Simulation summary

Cr1 F6 Pb1 (I4/m, No. 87); MACE-MPA-0 (machine-learned potential) (remark: doubtful); bulk modulus K: 32 GPa